Calculated properties

hexagonal Fe6 Ga1 Mn1 [#187], neutral V_Fe (site 1 of 2), 24-atom supercell, referenced to the pure elements
functional: PBEsol
remark: doubtful
formation energy E_f: 1.96 eV

orthorhombic Ba4 Ga3 Ge1 [#25], neutral V_Ge, 32-atom supercell, referenced to the pure elements
functional: PBEsol
formation energy E_f: 1.73 eV